DFT-r2SCAN predicts that Ti2MnRh2AuGa2 [P-4m2] has a lattice parameter along the a axis of 4.216 Å, a cell length c of 6.384 Å, a mass per unit volume of 10.14 g/cc, an average nearest-neighbor distance ⟨dNN⟩ of 2.606 Å and an average distance between Ga and its 13 nearest neighbours of 2.773 Å.
DFT-r2SCAN gives Zr4GaC2P [P-6m2] a lattice parameter along the a axis of 3.407 Å and a cell length c of 13.08 Å.